Computed values

When an O vacancy in amorphous Ga-Sn-Zn oxide (Ga:Sn:Zn = 1:2:4) (Fermi level at the conduction band minimum, against ½O2) is calculated with DD-PBE0 (remark: a learned potential made the glass; not checked against measurements; some of its traps are shallow in r2SCAN, and may ionise in a larger cell), the standard deviation over sites of the formation energy (charge 0) is 0.66 eV.

When an O vacancy in amorphous In-Ga-Mg oxide (In:Ga:Mg = 1:1:1) (Fermi level at the conduction band minimum, against ½O2) is calculated with HISS (remark: a learned potential made the glass; not checked against measurements; at some sites another trap is over 1 eV lower), the standard deviation over sites of the formation energy (charge 0) is 0.48 eV.